First-principles data

Compound, System, Theory, Remark, Result
"(111) facet of MgO, hydroxylated to 13.1 bridging OH per nm²", "C atom (bonded to 2 F, and to O of the surface) of intact adsorbed CF2, at a coverage of 1.09/nm²", HSE06 ΔSCF on r2SCAN+rVV10 geometries, "not checked against measurements; at best metastable, as a reacted form is lower", EB(C 1s) − EB(C 1s of C bonded to 2 F in gas-phase CF2) -6.87 eV
otherwise H-saturated Si(110) surface, "band of the antisymmetric deformation of GeH3 bonded to Si (mixed with the antisymmetric deformation of GeH3 bonded to Ge; 2 modes per cell) at the reacting site after the step Ge2H6(g) → GeH3* + GeH3* (at two bonded surface atoms (bare Si and bare Ge)), slab model with a cell area of 1.3 nm²", rev-vdW-DF2, not checked against measurements; the product may have lower forms, IR intensity per cell from the dynamic dipole normal to the surface 2.7 km/mol